* YZnPS, neutral phosphorus-on-sulfur antisite defect (PS) in a sheet, 32-atom host supercell: HISS (remark: doubtful: differences from other cells or methods may come from unequal k-meshes, smearings or other settings) maximum spin magnetic moment on a single atom 0.554 Bohr magnetons
* CaAuSb, (10-10) slab, about 8 Å thick, with silver in place of the outermost gold: HSE06 hybrid DFT calculated electronic band gap 0.51 eV
* Hf$_{3}$Ni$_{2}$Si$_{4}$ (space group C2/m, no. 12), silicon-site arsenic (AsSi) (3-fold site), 1 in every 12 substituted: r2SCAN meta-GGA density of electronic states g(E) within roughly 0.4 eV on either side of the Fermi level 0.363 states/eV per atom
* BaSr$_{3}$Zn$_{2}$ (110) surface (space group C2/m, no. 12), slab thickness = 4.3 Å: HSEsol electron work function 2.37 eV